DFT results

We ran PBE on the (110) face of chalcopyrite silver aluminum diselenide (8.5 Å thick film) and found that its ionization potential is 5.7 eV.
We ran PBE0@PBE on the (001) face of cubic CsO4Cl (8.1 Å thick film) and found that its ionization potential is 8.8 eV.
We ran r2SCAN+rVV10 on a freestanding sheet of SnHfO3 (R-3, #148) (1L) and found that its ionization potential is 5.8 eV.
When the (100) face of zirconium oxide (ZrO2) (P42/nmc, #137) (9.0 Å thick film) is calculated with PBE0@PBE, the ionization potential is 6.7 eV.